Calculated properties

At the transition-state theory on rev-vdW-DF2//r²SCAN+rVV10 level, the reaction [CH3O]* + Ru(PhEt)(Et-chd) → [CH3O]Ru(PhEt)* + Et-chd (Ru(PhEt)(Et-chd) = (1-ethyl-1,4-cyclohexadiene)(ethylbenzene)ruthenium) at a full inhibitor layer of trimethoxy(propyl)silane (bound by Si(nPr)(OMe)3 → SiC5H13O2* + CH3O*; 1.7 per nm²) on clean (100) surface of TiN (1.78 nm² periodic slab, gas held at 10 Pa) (remark: not checked against measurements; a spectator ligand has slipped on or left its metal; the separated products may be too high; with estimated vibrations) shows a k_B T² d ln k_des/dT for the gaseous product at 250 °C of 0.63 eV and a base-10 logarithm of the product desorption rate constant in s⁻¹ at 250 °C of 8.4.